Computed values

| compound | symmetry | theory | remark | hole mass (harmonic mean over directions) [m_e] |
|---|---|---|---|---|
| LaYAl2O6 | Imm2 | DFT (r2SCAN) | doubtful | 1.066 |